Q: What does r2SCAN give for YScO2Te in P2_1/m, no. 11 (at a temperature of 600 K)?
A: The percentage ratio of third-order to harmonic forces under classical thermal sampling is 20, the percentage share of four-phonon interactions in the scattering of heat-conducting phonons is 11 and the coherence contribution to lattice thermal conductivity in percent is 9.

Q: What does r2SCAN give for BaMnPtO6 in P312 (at 300 K)?
A: The percentage ratio of third-order to harmonic forces under classical thermal sampling is 15, the percentage share of four-phonon interactions in the scattering of heat-conducting phonons is 8 and the coherence contribution to lattice thermal conductivity in percent is 3.